Computed values

| Compound | Space group | System | Functional | Remark | Result |
|---|---|---|---|---|---|
| hydroxylated (-111) surface of monoclinic ZrO2 with 4.5 bridging OH groups per nm² | - | Cl atom (in Cl4Ta; bonded to Ta, and to Zr of the surface; accepting an H bond from O; Cl-Ta 2.63 Å, Cl-surface Zr 2.75 Å) of the adsorbed product of the step O-H* + TaCl5 → O-TaCl4* + HCl, at a coverage of 0.75/nm² | PBEsol ΔSCF on r²SCAN+rVV10 geometries | not checked against measurements; the product may have lower forms | core-level Cl 2p3/2 binding-energy shift (relative to Cl bonded to Ta in gaseous TaCl5, a mean over 5 such atoms) -2.82 eV |
| nonpolar orthorhombic Pbcn polymorph of Hf0.75Zr0.25O2 at an Ti cation fraction of 6.25% | - | 0 GPa, Hf23Zr7Ti2O64 quasirandom supercell, single configuration | HSE06 on r²SCAN+rVV10 geometries | not checked against measurements | energy relative to the polar Pca21 phase -15.7 meV per formula unit |
| a-In-Ga-O (cation ratio In:Ga = 1:5) | - | Ga atom (bonded to 5 O; 3.00 Å from the defect) at interstitial H (charge -1; as H on metal; nearest metals Ga at 1.6 Å, Ga at 2.1 Å, In at 2.9 Å, Ga at 3.0 Å and Ga at 3.0 Å) | r2SCAN | such values missed their lab check; a learned potential made the glass; usually not the lowest form at this charge | quadrupole coupling C_Q of ⁷¹Ga -12.0 MHz; field-gradient asymmetry η 0.54 |
| a-Ga-Zn-O (cation ratio Ga:Zn = 1:2) | - | O atom (bonded to 2 Ga and 1 Zn; 3.58 Å from the defect) at interstitial H (charge +1; as a hydroxyl; nearest metals Zn at 2.3 Å, Zn at 2.4 Å, Ga at 2.6 Å, Zn at 2.7 Å and Zn at 3.1 Å) | r2SCAN | not checked against measurements; a learned potential made the glass; includes a lasting rearrangement of the glass; without the cell's charged background, about 0.2 eV higher per unit of positive charge; with the core hole its sign may differ | initial-state O 1s binding-energy shift (relative to its element's mean in the defect-free film) 0.10 eV; initial-state O 1s binding-energy shift (relative to the same atom without the defect) 0.11 eV |
| one additional He atom incorporated in an amorphous Ru50Ta50 matrix | - | in one cell, at the highest saddle of the easiest endless path, with nearby atoms Ta 1.97, Ta 2.08, Ta 2.09, Ta 2.52 Å away, without zero-point energy | PBEsol on rescaled r²SCAN geometries | not checked against measurements; for H in metallic glasses such barriers are mostly above the measured ones; a learned potential made the glass | activation energy of permeation (per atom, from He gas) 3.91 eV |
| SH/H-terminated Ge(100)-(2×1) (one of each per dimer, all SH on the same side of the dimer row) | - | F atom (in F5W; bonded to W; F-W 1.89 Å) of the adsorbed product of the step S-H* + WF6 → S-WF5* + HF, at a coverage of 0.78/nm² | PBEsol ΔSCF on r²SCAN+rVV10 geometries | not checked against measurements; the product may have lower forms; less sure, as electrons probably drifted into a level that the hole pulls down | core-level F 1s binding-energy shift (relative to F bonded to W in gaseous WF6) -3.93 eV |
| alpha-As2Se3 | - | tungsten substituting for arsenic, 4e Wyckoff site, 3 Se neighbours, mean distance 2.43 Å | HSE06 | a lower state may be missing | highest stable charge 2 e; lowest stable charge -1 e |
| monoclinic HfO2 | - | osmium substituting for hafnium, q = -3, S = 1/2, approximately C1 symmetry | PBEsol on HSE06 geometries | this charge is never the stable one | net spin on all the Hf atoms -0.02 electrons; net spin on all the O atoms 0.20 electrons; net spin on all the Os atoms 0.82 electrons |
| bixbyite In2O3 | No. 206 | pair made of tin substituting for indium and an indium monovacancy, 6-fold O-coordinated In site (mean distance 2.18 Å) and 6-fold O-coordinated In site (mean distance 2.19 Å), total magnetic moment 2 μB for q = +2 and 1 μB for q = +1 | r2SCAN | one charge would lose its carrier to a band; from an extrapolated curve; such barriers missed their lab check, and real ones can be far lower | classical capture barrier from the configuration-coordinate curves (electron capture at charge +2) 0.38 eV; Marcus capture barrier (electron capture at charge +2) 0.70 eV |
| cyclo[CH2CH2CH2CH2CH] adsorbate on the Si-terminated (110) surface of Mo5Si3 | - | - | rev-vdW-DF2 | - | net Bader charge on the adsorbate -0.59 e; work function change on adsorption (one adsorbate per 1.01 nm²) -0.49 eV; highest harmonic wavenumber of the adsorbate 2994 cm-1 |
| rutile SnO2 | - | zinc substituting for tin, charge -1, spin 1/2, about Cs symmetry, nucleus: O with 2 Sn at 2.13 to 2.16 Å and 1 Zn at 2.28 Å, with the most spin | DD-PBE0 on HSE06 geometries | - | isotropic ¹⁷O hyperfine coupling a -50.4 MHz; axial ¹⁷O hyperfine coupling b (A∥ = a + 2b) -133 MHz; quadrupole coupling eQVzz/h of ¹⁷O -14.0 MHz; net spin on the atom (in its Voronoi cell) 0.916 electrons |
| first intermediate in the aqueous cleavage of the Ge-O bond of Ge(OH)F2-OSiH3 (a cluster model of SiGe's oxide) by acid hydrolysis with H3O⁺ | - | 3 further explicit waters, etchant at 1 mol/L, associative path; at this point: adduct | B3LYP-D4/C-PCM | - | Ge-O distance (bond to the leaving group) 1.763 Å |